Computed values

formula  space group  case  functional  remark  result
bare (110) face of NiAl  -  C atom (bonded to 3 H and C) of intact adsorbed EtSH, at a coverage of 1.08/nm²  r2SCAN ΔSCF on r2SCAN+rVV10 geometries  its lab check passed, but had no case like this; the hole is probably overscreened in this small cell; a charge-transfer final state, so the main line may lie higher  C 1s binding energy (referenced to the Fermi level, calibrated to one measured line) 285.92 eV
Si2H6* → SiH3SiH2* + H* on Mo(110) precovered with 8.9 Cl/nm²  -  A = 1.12 nm²  rev-vdW-DF2  not checked against measurements; an adsorbed state may be short-lived; the layer rearranges into a higher form than its reference, and a lower one may exist  ΔE of reaction with adsorbates at infinite separation -0.04 eV
B1 LaSb  -  crystal structure from r2SCAN  r2SCAN  without dispersion, so weakly bound layers or chains may lie too far apart; its Fermi surface is small, so slight doping could change this greatly  v_F (Fermi-surface average) 3.93 ×10⁵ m/s
bare bixbyite In2O3(111)  -  top In atom (originally bonded to 5 O) carrying 3 tfac (the surface has 3 H on its O atoms; tfac = trifluoroacetylacetonate), 1.78 nm² cell  r2SCAN+rVV10  a state may be metastable; crowded by its periodic images  QTAIM charge of the In atom 2.00 e; total Bader charge on the ligands -2.26 e; outward displacement Δz of the indium atom 1.64 angstrom; minimum bond length of the In atom to the surface 2.07 angstrom; no. of In-surface bonds left 2
Ru(0001)-(2×2) with 0.25 ML of O in hcp sites  -  surface Ru atom (bonded to O and 9 Ru, and to Mo of the adsorbate; 1.1 Å below the adsorbate-free surface's top heavy atom) beside reacted MoOCl4 (split into Cl3MoO (on O and Ru) and Cl (on Ru)), at a coverage of 0.99/nm²  r2SCAN ΔSCF on r2SCAN+rVV10 geometries  its lab check passed, but had no case like this; other products may be lower  Ru 3d5/2 binding energy (referenced to the Fermi level, calibrated to one measured line) 280.04 eV; Ru 3d5/2 relative binding energy (substrate line set to zero) 0.04 eV; Ru 3d5/2 initial-state shift vs. the substrate line 0.01 eV; final-state component of the Ru 3d5/2 CLS (referenced to the substrate line) 0.03 eV
SiC  P6_3mc  substitutional O on the C site at the (4,2) single Shockley stacking fault on the (0001) plane, 6H polytype, Zhdanov stacking sequence running towards the silicon face, in the 0 charge state  HSE06 on r2SCAN geometries  not checked against measurements; a lower structure may be missing  segregation energy at the site closest to the fault plane (negative = bound) 0.062 eV; ΔE_seg (most favorable site near the fault, negative = segregation favored) -0.139 eV
(B, Y) co-doped layered hexagonal AlN with 12.5% B and 12.5% Y on the cation sites, layers held flat  -  no applied stress, one SQS realization with cell contents Al36B6Y6N48  HSE06 on r2SCAN+rVV10 geometries  this method missed its lab check  computed bandgap energy (counting any defect levels) 3.48 eV
amorphous indium gallium zinc oxide with an atomic ratio of In:Ga:Zn = 1:1:4  -  In atom (bonded to 6 O at 2.18 to 2.38 Å), undefected host, quenched structure no. 2  LAK on r2SCAN geometries  such values missed their lab check, which had only other elements; a learned potential made the glass  ¹¹⁵In quadrupole coupling C_Q (eQV_zz/h) 231 MHz
NH3 attack on an Al(OH)2(H2O)-NHAl(OH)2(H2O) cluster representing AlN with Al–N bond rupture in aqueous medium  -  explicit solvation by 3 further H2O, 1 mol dm⁻³ etchant, mechanism in which the metal first coordinates the new ligand  ωB97M-V/C-PCM//B3LYP-D4  this method missed its lab check; the change with temperature is unreliable; the metal has fewer neighbors than in many solids, so may react far more easily than its film; the metal may hold too few waters; ωB97M-V's barriers on metals are below measured ones; forms with a further bridge, which can be much lower, were left out  per-bond log10 TST rate (rate in s⁻¹) for 1 M etchant at T = 80 °C 3.1
splitting of Al(CH2CHCH2)I* into AlI* + CH2CHCH2* on the mixed aluminum/cobalt-terminated CoAl(110) surface  -  -  harmonic transition-state theory on r2SCAN+rVV10//rev-vdW-DF2  the same calculation in rev-vdW-DF2 missed its lab check on barriers; an earlier saddle may be higher; the slab's lower magnetic state isn't used  lg(k_fwd/s⁻¹) at 200 °C 8.8; lg(k_fwd/s⁻¹) at 300 °C 9.6; lg(k_fwd/s⁻¹) at 400 °C 10.1; base-10 logarithm of the per-site reverse rate constant in s⁻¹ at 300 °C and unit coverages 8.5
the gas-phase reaction CoCp(CO)2 → CoCp(CO) + CO  -  -  CCSD(T)//PBE0-D3(BJ)  a large T1 diagnostic  bond dissociation enthalpy (BDE) at 298 K 177.3 kJ mol⁻¹
reaction SiH3(a) → SiH2(a) + H(a) on PtSi(011), Si termination, b < a < c axis convention  -  -  harmonic transition-state theory on RPBE//rev-vdW-DF2  the saddle has no imaginary mode on a rigid slab  lg(k_fwd/s⁻¹) at 200 °C 1.8; lg(k_fwd/s⁻¹) at 300 °C 3.5; lg(k_fwd/s⁻¹) at 400 °C 4.7; base-10 logarithm of the per-site reverse rate constant in s⁻¹ at 300 °C and unit coverages 3.5
RhCl(CO)2 + CH3CH2I → Rh(C2H5)ClI(CO)2 (gas phase, oxidative addition)  -  -  transition-state theory with Eckart tunneling on ωB97M-V//ωB97X-D3(BJ)  this method missed its lab check on rates; may be far slower at low pressure; backside and radical paths weren't searched  log10 of the high-pressure-limit rate constant (cm³ molecule⁻¹ s⁻¹) at 100 °C -17.7; log10 of the high-pressure-limit rate constant (cm³ molecule⁻¹ s⁻¹) at 200 °C -17.2; log10 of the high-pressure-limit rate constant (cm³ molecule⁻¹ s⁻¹) at 300 °C -16.8; log10 of the high-pressure-limit rate constant (cm³ molecule⁻¹ s⁻¹) at 400 °C -16.6
beta-Si3N4  P6_3/m  Re substitutional on Si, total magnetization (μB): 1 for q = 0, 0 for q = -1  r2SCAN  this method missed its lab check  E(0/−) - E_VBM 2.93 eV; E_CBM - E(0/−) 2.06 eV
gas-phase conversion of Rh(acac) to RhH(SiHCl2)(acac) by oxidative addition of SiH2Cl2  -  acac: acetylacetonate  ωB97M-V//ωB97X-D3(BJ)  this method missed its lab check on transition metals' reaction enthalpies; a ground state's spin is unsure; the bond is only partly broken in the product  enthalpy change of the reaction at 298 K -194.8 kJ mol⁻¹; ΔG of reaction at 100 °C and 1 bar -123.8 kJ mol⁻¹; ΔG of reaction at 200 °C and 1 bar -104.0 kJ mol⁻¹; ΔG of reaction at 300 °C and 1 bar -84.4 kJ mol⁻¹; ΔG of reaction at 400 °C and 1 bar -64.9 kJ mol⁻¹
Au self-diffusion along the Σ7 (321)[-111] symmetric tilt grain boundary in fcc Au  -  -  r2SCAN  this method missed its lab check  E_f(V_Au) 0.33 eV; formation energy of the Au self-interstitial atom (SIA) 0.66 eV
the aqueous equilibrium [Pb(NH3)4(H2O)]²⁺ + NH3 ⇌ [Pb(NH3)5]²⁺ + H2O  -  -  PBE0-D3(BJ)/SMD//B3LYP-D4 with 12 explicit outer waters  the same calculation in ωB97M-V/SMD missed its lab check; the method's mean absolute error on like measurements is 2.2 log units  log10 of the stability constant at 25 °C 1.1
Hf  P63/mmc  Ru migration by the interstitial mechanism  RPBE on r2SCAN geometries  the same calculation in r2SCAN missed its lab check; a lower path may be missing  highest transition-state energy, with the substitutional dopant as the zero of energy 1.76 eV
Pca2₁ ZrO2 with 6.25% Pb on cation sites, compensated by vacancies on 3.12% of O sites  -  zero pressure, single Zr30Pb2O62 SQS realization, uniform (no nucleation or domain walls) switching via Pbcm with through-plane O displacement past the cations  r2SCAN  not checked against measurements  barrier height for polarization switching 126.6 meV per formula unit; energy of the polarization-reversed state with respect to the starting state, for a fixed dopant arrangement 0.1 meV per formula unit; spontaneous polarization P_s (half the switched charge along c) 64.6 μC cm⁻²
the gas-phase dissociative electron attachment e⁻ + MoCpCl(CO) → MoCl(CO)⁻ + Cp  -  -  PBE0-D3(BJ)//ωB97X-D3(BJ)  not checked against measurements  0 K thermochemical threshold energy 2.28 eV
Si3N4 on the polar faces of Al0.25Ga0.75N  -  model's 3 N atoms bonded to two Si, one Ga and one H in the amorphous Si3N4 in a stack  PBEsol on HSE06 geometries  atoms' shifts narrowly missed their lab check; one small model of the interface; includes this model's interface dipole  mean N 1s chemical shift (initial state) from the average binding energy in the bulk-like Al0.25Ga0.75N region 0.63 eV; initial-state N 1s XPS shift (minimum, referenced to the average peak position inside the Al0.25Ga0.75N) 0.03 eV; maximum initial-state chemical shift of the N 1s binding energy from its average inside the Al0.25Ga0.75N 1.11 eV
amorphous oxide of In and Zn in the atomic ratio 1:5  -  O atom (bonded to 2 In and 2 Zn; 3.28 Å from the defect) at interstitial H (charge -1; as H on metal; nearest metals Zn at 1.6 Å, Zn at 1.7 Å, Zn at 2.7 Å, Zn at 2.8 Å and In at 2.8 Å)  LAK on r2SCAN geometries  such values missed their lab check; a learned potential made the glass; usually not the lowest form at this charge  electric quadrupole coupling constant C_Q of the O-17 nucleus 1.72 MHz
a-MgSiO3  -  reaction Mg-O + HF → Mg-F + H-O of one molecule with one Mg-O bond, local geometry of one 1.86 Å bond selected for an energetically low transition state: target Mg linked to 5 O, outgoing O to 1 Si and 1 Mg at 148° relative to the reacting bond  r2SCAN on r2SCAN+rVV10 geometries  the same calculation in r2SCAN+rVV10 missed its lab check on reaction energies; a learned potential made the glass; the search is unsure in glasses with a metal; the molecule falls apart with no barrier; the attacked bond doesn't fully break  Δ_rE relative to the infinitely separated molecule and glass, negative if exoergic -0.72 eV
ferroelectric LiNbO3  -  Y substitutional on Li  r2SCAN with HSE06 band edges  a further charge may be stable  maximum stable charge state 2 e; lowest thermodynamically stable charge state 1 e